DFT results

When a Ga atom (neighbours O at 1.88, 1.95 and 1.98 Å; nearest metal Ga at 3.16 Å; 1.7 Å from the defect) with the most spin in its sphere at an O vacancy holding one H (charge 0; as H on metal; the missing O was bonded to 3 Ga; nearest metals Ga at 1.7 Å, Ga at 2.5 Å, Ga at 2.7 Å, Ga at 3.2 Å and Ga at 3.7 Å) in Ga2O3 in the amorphous state is calculated with LAK on r2SCAN geometries (remark: not checked against measurements; a learned potential made the glass; the isotropic part lacks core polarization; this form is never the stable one in HSE06), the isotropic ⁶⁹Ga hyperfine coupling is 4979 MHz, the principal ⁶⁹Ga hyperfine value (smallest in size) is 4899 MHz, the principal ⁶⁹Ga hyperfine value (middle in size) is 4899 MHz and the principal ⁶⁹Ga hyperfine value (largest in size) is 5138 MHz.